{"compound": "Co-Pd-Ni compound Co3PdNi2", "space_group": "P-6m2, hexagonal", "method": "r²SCAN+rVV10", "remark": "doubtful: it includes the strain energy of another functional's geometry", "formation energy [eV per atom]": 0.07}
{"compound": "Mo-Ni compound MoNi3", "space_group": "P6_3/mmc, hexagonal", "method": "GGA-PBEsol", "density of states within about 0.4 eV of the Fermi level [states/eV per atom]": 1.071}
{"compound": "Ba-Sr-Ca compound Ba4Sr2Ca3", "space_group": "C2/m, monoclinic", "method": "r2SCAN meta-GGA", "shortest distance between two atoms [Å]": 4.035}
{"compound": "InGa3S4 (indium gallium sulfide)", "space_group": "R3m, rhombohedral", "method": "HSE06+D3(BJ)", "calculated widest gap near the Fermi level [eV]": 2.158, "calculated gap between filled and empty levels [eV]": 2.158}